[r²SCAN] ScCoGa5 in P4/mmm: ΔE_f = -0.4 eV atom⁻¹
[AMSET without the carriers' screening of phonons (r2SCAN's bands fitted to HSE06's, with spin-orbit coupling)] chalcopyrite MgSnP₂: fraction of hole scattering due to polar phonons in the pure crystal at 600 K = 88 %, p-type power factor anisotropy at 600 K (AMSET, best-axis peak over worst-axis value at the same doping) = 1.0, maximum p-type power factor along the best axis at 600 K from AMSET = 28.2 μW/(cm K²), σ (p = 10¹⁹ cm⁻³, 600 K, AMSET) = 32 S/cm, hole mobility at p = 10¹⁹ cm⁻³ and 600 K (AMSET) = 20 cm²/Vs
[Meep, on r2SCAN] orthorhombic Hf₂TiCo₂Si₃ in Cmcm: extinction ratio of the wire-grid polariser at a wavelength of 365 nm = 28.7 dB, wire-grid polarizer transmittance at 365 nm = 65 %
[r²SCAN] YVNi2Sn2 in R3m: cell volume per atom = 19 Å^3/atom
[r²SCAN] Ba3Au8 in C2/m: bulk elastic modulus = 54 GPa
[r²SCAN] La5Te7 in C2/m: smallest principal plasma frequency ħω_p = 0.74 eV, ratio of the two largest principal plasma energies (smaller/larger) = 0.48, solar absorption efficiency of a flat surface = 73 %, visible light transmittance of a film 10 nm thick = 65 %, LSPR quality factor −ε′/ε″ (λ = 633 nm) = 0.00, R(633 nm) = 26 %
[HSE] monoclinic In₂ZrSe₃ in P2₁/m: computed band gap E_g = 0.4 eV
[PBEsol, from the optical spectrum] orthorhombic Ti₃Zn₂Ga in Cmmm, wavelength: 555, thickness: 200: conduction-electron plasma energy = 4.13 eV
[phonons alone in PBEsol, with the spins held in order, at 300 K] bcc Fe in Im-3m (remark: relaxed again to a volume 8% smaller than its try's): electron MFP for e-ph scattering ℓ_e-ph(300 K) = 11.0 nm, phonon contribution to the electrical resistivity at 300 K = 5.92 μΩ-cm; vs measured: resistivity 9.71 μΩ cm (purified)
[r²SCAN] monoclinic Hf₂CuGe₂ (100) in C2/m: specific surface energy = 1.7 J/m²
[HSE] rhombohedral Bi₃SbTe₆ in R3m: total magnetic moment per atom = 0.0 μB per atom
[r²SCAN] tetragonal Y₂Mg₃ in I4/mmm: ΔE_f = -0.1 eV atom⁻¹